DFT results

According to WC, Cs3NaMoWO8 [P3m1] (remark: doubtful: it includes the strain energy of another functional's geometry) has an energy of mixing from Cs3NaMo2O8 and Cs3NaW2O8 in the P-3m1 structure of 0.056 meV/atom.